Simulation summary

* AgNb₃O₁₀Pb₂ (Imm2): G₀W₀@r2SCAN G0W0 quasiparticle lifetime of electrons 15 eV above the conduction band minimum 0.97 fs